Simulation summary

compound, space group, theory, μ_0M_s [T]
orthorhombic Ba13Ca3, Amm2, DFT-r2SCAN, 0.007
hexagonal CsCeS2, P63/mmc, r2SCAN+rVV10, 0.093